Rb2Fe2ZnO4 (space group C2/c) | PBE+U | calculated E_CBM − E_VBM over the mesh k-points only (may exceed the true Eg, taken as 0 if below 0.1 eV) 0.83 eV
GdPt₂Ge (space group Pnma, no. 62) | PBE+U | heat of formation -1.0 eV/atom
Cd3Al (space group I4/mmm), at 8 GPa | DFT-PBE (remark: doubtful) | cell parameter a 4.232 Å
PdCoGeSi (space group Pm) | DFT-PBE (remark: doubtful: it includes the strain energy of another functional's geometry) | heat of formation -0.4 eV/atom